Calculated properties

Q: What does r2SCAN with HSE06 band edges give for a native N interstitial (N_i) in trigonal InGa3N4 [P3m1, trigonal]?
A: The unpaired electron count at charge +1 is 2 and the unpaired electron count at charge 0 is 1.

Q: What does r²SCAN give for the (101) surface of CeIr2Si [I41/amd] (ending in Ce over Ir, Si, Ir and Ce)?
A: The out-of-plane displacement of outer cerium atoms (positive away from the slab centre) is -0.12 Å.